Task: estimate the r²SCAN+rVV10 result for Hf2ZrCo (Cmc21).
Answer: energy of formation -0.15 eV/atom

Q: What does HSE06 hybrid DFT give for HgZn4S3Te2 (11-20) (R3m) (8.1 Å thick layer)?
A: The electron affinity is 3.72 eV.

Task: estimate the DFT (PBEsol) result for Ti3Co2 (P4/mmm).
Answer: spin polarisation near the Fermi level 9.48 % and largest spin moment on one atom 0.861 μB

Q: What does r2SCAN meta-GGA give for Cd4Zn4Se7Te (Pm)?
A: The lattice constant a is 7.277 Å, the lattice constant b is 4.205 Å and the lattice constant c is 14.03 Å.

Q: What does OFR2 give for substitutional tantalum on the thorium site in Rb2Li2ThO4 (C2/m) (with 25% tantalum) (remark: doubtful)?
A: The net spin moment of the cell is 0.943 μB.

Q: What does r²SCAN+SOC give for Pt2GaSi (P21/m)?
A: The density of states within about 0.4 eV of the Fermi level is 0.217 states/eV per atom.

Task: estimate the r²SCAN+rVV10 result for substitutional lead on the thallium site (site 2 of 2) in CoTl2GeO6 (R3) (1/8 substitution) (remark: doubtful: it includes the strain energy of another functional's geometry).
Answer: substitution energy -0.43 eV

Task: estimate the DFT (PBEsol) result for RuFeIr4 (110) (Pmmm) (6.5 Å thick layer).
Answer: mean distance to the nearest neighbour 2.607 Å, distance between the film's outermost nuclei 4.258 Å and shortest distance between two atoms 2.561 Å